According to r2SCAN+rVV10, H2 adsorbed on a full inhibitor layer of trichloro(propyl)silane (bound by Si(nPr)Cl3 → SiC3H7Cl2* + Cl*; 1.7 per nm²) on bare TiN(100) (1.78 nm² cell) has a change in the cell's dipole moment on adsorption (positive if its positive end points outward) of 0.02 e Å, a work function change ΔΦ on adsorption of -0.03 eV, an adsorption-energy ZPE correction of 0.12 eV and a harmonic ΔS of adsorption at 250 °C and 1 bar of -108 J/(mol K).

According to transition-state theory on optB88-vdW//r2SCAN+rVV10, RuO4 adsorbed on a full inhibitor layer of diethyl sulfide (bound by Et2S → C2H5S* + C2H5*; 2.5 per nm²), less one molecule per cell, on clean Ru(0001) surface (1.57 nm² supercell, gas pressure 10 Pa) (remark: not checked against measurements; a structure isn't fully relaxed; with estimated vibrations) has a log10 θ_eq of the intact molecule at 250 °C, neglecting reactions of 0.0.